Calculated properties

At the r2SCAN+rVV10 with HSE06 band edges level, cubic CdS(110) on a La2SiO5(10-1) substrate shows a ΔE_v (CdS relative to La2SiO5) of 1.49 eV and a ΔE_c (CdS relative to La2SiO5) of -2.65 eV.

According to r2SCAN+rVV10 with HSE06 band edges, ZrSiO4(100) on a tetragonal PbTiO3(100) substrate has a ΔE_v (ZrSiO4 relative to PbTiO3) of -1.24 eV and a ΔE_c (ZrSiO4 relative to PbTiO3) of 2.39 eV.